Computed values

Formula, Symmetry, Functional, Elastic modulus C44 [GPa], ν (Hill average), Aggregate compressional wave velocity VP [km/s], S-wave velocity of the polycrystalline material [km/s], Debye temperature ΘD from the average sound velocity [K]
ZrPd2Au, I4/mmm, PET-OMat-S (machine-learned potential), 81.29, 0.323, 4.497, 2.299, 298.1